dissociation step *MoO(CH2CHCH2) → *MoO + *CH2CHCH2 on the (321) facet of Mo by harmonic transition-state theory on r2SCAN+rVV10//rev-vdW-DF2 (remark: the same calculation in rev-vdW-DF2 missed its lab check on barriers) -> log10 k_f(200 °C) in s⁻¹ 7.8, log10 k_f(300 °C) in s⁻¹ 8.7, log10 k_f(400 °C) in s⁻¹ 9.4, log₁₀(k_−1/s⁻¹), reverse step, per site with θ = 1 for each reacting adsorbate, T = 300 °C 5.3
•C≡C3 dangling-bond defect centered on a top-layer Si site near the SiO2/4H-SiC{0001} interface (model 4), 0.9 Å into the 4H-SiC from interface 1, the Si face, (0001), of 4H-SiC against SiO2, total charge 0, reaction: C-H → bare C + H on a nearby anion by HISS (remark: one path at one site in one model; the same calculation in HSE06 missed its lab check) -> forward barrier height 4.33 eV
scission of chemisorbed SiF2 into adsorbed SiF and adsorbed F on CsCl-type RuSi(110) with Ru/Si termination by rev-vdW-DF2 (remark: this method missed its lab check; no saddle, and the path may rise further) -> maximum energy along the proposed reaction path, relative to the adsorbed reactant 0.85 eV, apparent activation energy along the proposed path, relative to the reactant in the gas phase -1.48 eV
amorphous InGaZnO4 of low density (5.24 g/cm³), O atom (bonded to 2 In and 1 Ga; to 3 In and 1 Ga without the defect; 2.87 Å from the defect) at an O vacancy holding one H (charge -1; as H on metal; the missing O was bonded to 2 In and 1 Ga; nearest metals In at 1.6 Å, In at 2.0 Å, In at 2.9 Å, In at 3.5 Å and Ga at 3.5 Å) by LAK on r2SCAN geometries (remark: such values missed their lab check; a learned potential made the glass; metals trap two of the electrons, and in HSE06 such forms are almost never as stable as charge +1) -> electric quadrupole coupling constant C_Q of the O-17 nucleus 4.08 MHz